Calculated properties

intermetallic Co3Cu8 [C2/m]
functional: SevenNet-l3i5 (machine-learned potential)
lowest Γ-point phonon frequency excluding acoustic modes (imaginary reported as negative): 82.34 cm⁻¹

Sr2WO4 (strontium tungsten oxide) [I4/mmm]
functional: MACE-MPA-0 (machine-learned potential)
lowest Γ-point phonon frequency excluding acoustic modes (imaginary reported as negative): 70.16 cm⁻¹

ordered Hf0.5Ti2.5C2 [P3m1]
functional: GFN1-xTB (tight binding)
lowest Γ-point phonon frequency excluding acoustic modes (imaginary reported as negative): -51.79 cm⁻¹

intermetallic CuAgNi2Al2 [Amm2]
functional: MACE-MPA-0 (machine-learned potential)
remark: doubtful: it relaxed to a cell whose proportions differ from the given one's by over 8%
lowest Γ-point phonon frequency excluding acoustic modes (imaginary reported as negative): 54.42 cm⁻¹